Calculated properties

Calculations on neutral interstitial hydrogen in rhombohedral HfTi4N5 (space group No. 166) (40 atoms per supercell) with GGA-PBEsol yield an electronic DOS in a window of about ±0.4 eV centered on the Fermi energy of 0.370 states/eV per atom.